| Crystal | System | Method | Remark | Activation energy Ea, referenced to the adsorbed state [eV] |
|---|---|---|---|---|
| amorphous SiO2 with 4.1 OH per nm² | etch step (*O)3SiF + HF(g) → (*O)2SiF2 + *OH (HF breaking the Si-O back bond), at a site where one Si atom starts bonded to F at 1.58, O at 1.60, O at 1.61, O at 1.63 Å, 1.45 nm² cell | ωB97M-V//r²SCAN+rVV10 with a CCSD(T) cluster correction | r2SCAN+rVV10 missed its lab check on barriers; one patch of a glass that a learned potential made; one site of one small amorphous model; the reference surface relaxed to a lower form; the surface is metastable, as it has a lower form | 1.50 |